Calculated properties

orthorhombic magnesium aluminum chromium oxide MgAlCrO4 (Imma, #74) by r²SCAN+U → mean Bader charge on magnesium atoms 1.75 e, mean Bader charge on aluminum atoms 2.58 e, mean Bader charge on chromium atoms 1.85 e, mean Bader charge on oxygen atoms -1.54 e
triclinic C22H4F10N4O2 (P-1, #2) by r²SCAN+rVV10 → mean Bader charge on carbon atoms 0.52 e, mean Bader charge on hydrogen atoms 0.12 e, mean Bader charge on oxygen atoms -1.12 e, mean Bader charge on nitrogen atoms -0.74 e, mean Bader charge on fluorine atoms -0.66 e
trigonal Na2Ba6Nb2O9(PO4)2 (P-3m1, #164) by DFT (r2SCAN) → mean Bader charge on sodium atoms 0.88 e, mean Bader charge on barium atoms 1.62 e, mean Bader charge on niobium atoms 2.79 e, mean Bader charge on phosphorus atoms 3.84 e, mean Bader charge on oxygen atoms -1.45 e
monoclinic magnesium cadmium sulfide MgCdS2 (C2/m, #12) by DFT (r2SCAN) → mean Bader charge on magnesium atoms 1.70 e, mean Bader charge on cadmium atoms 0.99 e, mean Bader charge on sulfur atoms -1.34 e
monoclinic intermetallic AgZn2 (Cm, #8) by DFT (r2SCAN) → mean Bader charge on silver atoms -0.26 e, mean Bader charge on zinc atoms 0.13 e
monoclinic tantalum molybdenum sulfide Ta2MoS6 (C2/m, #12) by r²SCAN+rVV10 → mean Bader charge on tantalum atoms 2.04 e, mean Bader charge on molybdenum atoms 1.18 e, mean Bader charge on sulfur atoms -0.88 e
cubic gallium titanium selenide GaTi4Se8 (F-43m, #216) by DFT (r2SCAN) → mean Bader charge on gallium atoms 1.09 e, mean Bader charge on titanium atoms 1.64 e, mean Bader charge on selenium atoms -0.96 e
rhombohedral Fr2ZrTe3O12 (R-3m, #166) by DFT (r2SCAN) → mean Bader charge on francium atoms 0.92 e, mean Bader charge on zirconium atoms 2.73 e, mean Bader charge on tellurium atoms 3.51 e, mean Bader charge on oxygen atoms -1.26 e
Ti3Ir4Zn (Pmma) by DFT (r2SCAN) → mean Bader charge on titanium atoms 1.58 e, mean Bader charge on iridium atoms -1.30 e, mean Bader charge on zinc atoms 0.47 e
monoclinic cesium indium plutonium bromide Cs3In2PuBr9 (C2/m, #12) by r²SCAN+U → mean Bader charge on cesium atoms 0.89 e, mean Bader charge on indium atoms 0.93 e, mean Bader charge on plutonium atoms 1.90 e, mean Bader charge on bromine atoms -0.71 e
monoclinic Tl6IBr3F2 (C2/m, #12) by r²SCAN+rVV10 → mean Bader charge on thallium atoms 0.68 e, mean Bader charge on iodine atoms -0.54 e, mean Bader charge on bromine atoms -0.64 e, mean Bader charge on fluorine atoms -0.81 e
rhombohedral magnesium rhodium germanide Mg2RhGe (R3m, #160) by DFT (r2SCAN) → mean Bader charge on magnesium atoms 1.53 e, mean Bader charge on rhodium atoms -2.03 e, mean Bader charge on germanium atoms -1.03 e
orthorhombic intermetallic HfIr6Zn5 (Cmmm, #65) by DFT (r2SCAN) → mean Bader charge on hafnium atoms 1.85 e, mean Bader charge on iridium atoms -0.80 e, mean Bader charge on zinc atoms 0.58 e
hexagonal rubidium potassium oxide Rb6KO4 (P63mc, #186) by r²SCAN+rVV10 → mean Bader charge on rubidium atoms 0.78 e, mean Bader charge on potassium atoms 0.76 e, mean Bader charge on oxygen atoms -1.36 e
NaLi2CrCl6 (C2/c) by r²SCAN+U → mean Bader charge on sodium atoms 0.88 e, mean Bader charge on lithium atoms 0.91 e, mean Bader charge on chromium atoms 1.69 e, mean Bader charge on chlorine atoms -0.73 e
monoclinic Hf4C2O (C2/m, #12) by DFT (r2SCAN) → mean Bader charge on hafnium atoms 1.46 e, mean Bader charge on carbon atoms -2.18 e, mean Bader charge on oxygen atoms -1.50 e
BaRh2B2N (I4/mmm) by DFT (r2SCAN) → mean Bader charge on barium atoms 1.33 e, mean Bader charge on rhodium atoms -0.38 e, mean Bader charge on boron atoms 0.81 e, mean Bader charge on nitrogen atoms -2.19 e
SrLaAgTe3 (Pnma) by r²SCAN+rVV10 → mean Bader charge on silver atoms -0.02 e, mean Bader charge on strontium atoms 1.51 e, mean Bader charge on lanthanum atoms 1.73 e, mean Bader charge on tellurium atoms -1.07 e
monoclinic CuGeSbO5 (C2/c, #15) by DFT (r2SCAN) → mean Bader charge on copper atoms 0.80 e, mean Bader charge on germanium atoms 2.48 e, mean Bader charge on antimony atoms 3.09 e, mean Bader charge on oxygen atoms -1.28 e
monoclinic intermetallic Sr2Ni3Zn2 (C2/m, #12) by DFT (r2SCAN) → mean Bader charge on strontium atoms 1.33 e, mean Bader charge on nickel atoms -0.67 e, mean Bader charge on zinc atoms -0.32 e
monoclinic intermetallic Fe2Pd6Ga (C2/m, #12) by DFT (r2SCAN) → mean Bader charge on iron atoms 0.70 e, mean Bader charge on palladium atoms -0.34 e, mean Bader charge on gallium atoms 0.63 e
monoclinic Ag3(AsF6)Cl2 (C2/m, #12) by DFT (r2SCAN) → mean Bader charge on silver atoms 0.68 e, mean Bader charge on arsenic atoms 3.25 e, mean Bader charge on chlorine atoms -0.53 e, mean Bader charge on fluorine atoms -0.70 e
Mg2As (I4/mmm) by DFT (r2SCAN) → mean Bader charge on magnesium atoms 1.57 e, mean Bader charge on arsenic atoms -2.58 e
LaPtGa6 (P4/mmm) by DFT (r2SCAN) → mean Bader charge on lanthanum atoms 1.47 e, mean Bader charge on platinum atoms -1.40 e, mean Bader charge on gallium atoms -0.01 e